Calculated properties

formula & space group & system & theory & palladium vacancy energy E_vac with the random-phase approximation (RPA) correction [eV] \\
\hline
TiAl3-type TaPd3 & - & V_{Pd}^{×} defect & r²SCAN with the RPA's correction & 2.28 \\
TiAl3-type Pd3In & - & V_{Pd}^{×} defect & r²SCAN with the RPA's correction & 1.26 \\
orthorhombic PdS2 & Pbca & neutral Pd vacancy & r²SCAN+rVV10 with the RPA's correction & 1.40 \\
LaPdCuSi2 & I-4m2 & neutral Pd vacancy & r²SCAN with the RPA's correction & 2.32 \\
MgPd3 & I4/mmm & V_{Pd}^{×} defect & r²SCAN with the RPA's correction & 1.42 \\
Pd2Zn & I4/mmm & V_{Pd}^{×} defect & r²SCAN with the RPA's correction & 1.61 \\
NiPd2 & I4/mmm & V_{Pd}^{×} defect & r²SCAN with the RPA's correction & 1.83 \\